Simulation summary

According to DFT-r2SCAN, Ni substituting for Sn in Sn2TiO4 (P42/mbc) (1 in 8) has a total spin magnetic moment of the cell of 2 Bohr magnetons and a largest local spin magnetic moment μ_spin of 1.576 Bohr magnetons. According to DFT-HSE06, AgAu3Hg4SeS3 (P1) has a calculated electronic band gap of 1.11 eV.